Simulation summary

crystal; symmetry; method; width of the hyperbolic region [eV]; mean imaginary part of the interband dielectric function from 800 to 2500 nm
orthorhombic Ag3ZnAl2; Imma, #74; r2SCAN meta-GGA; 0.00; 41
rhombohedral ScCuAu4Al2; R-3m, #166; r2SCAN meta-GGA; 0.00; 49